InGaZnO₄ (amorphous, quench rate = 270 K/ps), O atom (neighbours Zn at 1.90 Å (which has 4 O), Zn at 1.98 Å (4 O), Zn at 2.01 Å (4 O), Zn at 2.04 Å (4 O); 2.97 Å from the defect) at an O vacancy holding one H (charge +1; as H on metal; the missing O was bonded to 2 In and 2 Zn; nearest metals In at 1.9 Å, In at 2.4 Å, Zn at 2.8 Å, Zn at 2.8 Å and Zn at 3.0 Å)
functional: LAK ΔSCF on r2SCAN geometries
remark: not checked against measurements; a learned potential made the glass; without the cell's charged background, about 0.2 eV higher per unit of positive charge
O 1s core-level binding energy shift relative to the O average in the defect-free film: 0.74 eV